{"compound": "rutile TiO2 with 2 Sc for Ti and 1 Mo for Ti in 16 formula units", "system": "lowest arrangement found, stress-free, space group Fmm2", "method": "r2SCAN+rVV10", "remark": "not checked against measurements; the rutile cell can't hold a distortion that may lower it; functionals give different space groups", "mean distance between titanium and its coordinating neighbours [angstrom]": 1.955, "shortest Ti–X bond (X = any bonded atom) [angstrom]": 1.829, "effective number of neighbours coordinating titanium": 5.8, "maximum titanium offset with respect to its site in the ideal structure [angstrom]": 0.14, "mean distance between scandium and its coordinating neighbours [angstrom]": 2.058, "shortest Sc–X bond (X = any bonded atom) [angstrom]": 2.032}
{"compound": "[Cu(C6H5O3)(H2O)4]+ (solvent: water)", "system": "octahedral, doublet, ligand bound by 1 carbonyl O and 1 phenolic O; ligand, in any protonation state: maltolate", "method": "ωB97M-V/SMD//B3LYP-D4 with 12 explicit outer waters", "total IAO charge on the outer water molecules [e]": 0.21}